InAuPdBi in F4̄3m, cell parameters taken from InAuPdSn by r²SCAN -> density of states within about 0.2 eV of the Fermi level 0.745 states/eV per atom, mean Fermi velocity 5.548 10⁵ m/s
TiSn₂S₆ in P3̄m1, biaxially strained by +1.6% in the (0001) plane by PBE+D3(BJ) -> lattice constant a 3.635 Å, lattice constant c 16.96 Å, density 4.085 g/cm³, mean distance to the nearest neighbour 2.540 Å, shortest distance from Sn to its first shell of neighbours 2.573 Å, longest distance from Sn to its first shell of neighbours 2.574 Å